Q: What does r²SCAN give for tetragonal ScNaSbBr in P4/mmm, #123 (spin polarisation off)?
A: The modulus of elasticity in shear is 24 GPa and the E is 60 GPa.

Task: estimate the r²SCAN result for tetragonal HgLiNaO₂ in P4/nmm, #129.
Answer: modulus of elasticity in shear 19 GPa and E 51 GPa

Task: estimate the r²SCAN result for hexagonal BeTiGe in P6₃/mmc, #194.
Answer: modulus of elasticity in shear 98 GPa and E 236 GPa

Task: estimate the r²SCAN result for V3GaN in Cmcm.
Answer: modulus of elasticity in shear 95 GPa and E 238 GPa

Task: estimate the r²SCAN result for cubic SnIrMn in F4̄3m, #216.
Answer: modulus of elasticity in shear 46 GPa and E 124 GPa

Q: What does PBE give for NaCl-type neodymium(III) nitride?
A: The modulus of elasticity in shear is 96.5 GPa and the E is 235 GPa.

Q: What does r²SCAN+rVV10 give for trigonal AlNdTeO₆ in P3̄1c, #163?
A: The modulus of elasticity in shear is 77 GPa and the E is 199 GPa.

Q: What does r²SCAN give for RuB in P63/mmc?
A: The modulus of elasticity in shear is 221 GPa and the E is 539 GPa.

Task: estimate the r²SCAN result for trigonal ScAlB₂O₆ in P312, #149.
Answer: modulus of elasticity in shear 106 GPa and E 269 GPa

Task: estimate the r²SCAN result for hexagonal Ga₂NiTa₃Hf₃ in P6̄2m, #189.
Answer: modulus of elasticity in shear 78 GPa and E 202 GPa

Q: What does r²SCAN give for orthorhombic In₄NiCa in Cmcm, #63?
A: The modulus of elasticity in shear is 31 GPa and the E is 80 GPa.

Q: What does r²SCAN give for cubic ReScEuH₆ in F4̄3m, #216?
A: The modulus of elasticity in shear is 31 GPa and the E is 82 GPa.

Q: What does PBE give for rhombohedral Cu₃Mg₂Si in R3̄m, #166?
A: The modulus of elasticity in shear is 64 GPa and the E is 157 GPa.

Task: estimate the r²SCAN result for tetragonal Hf₂Si₂AsSe in P4/nmm, #129 (spin polarisation off).
Answer: modulus of elasticity in shear 78 GPa and E 192 GPa

Q: What does r²SCAN give for hexagonal CdTiB in P6₃/mmc, #194?
A: The modulus of elasticity in shear is 76 GPa and the E is 190 GPa.

Task: estimate the r²SCAN result for cubic Re₂Lu in Fd3̄m, #227.
Answer: modulus of elasticity in shear 65.9 GPa and E 180 GPa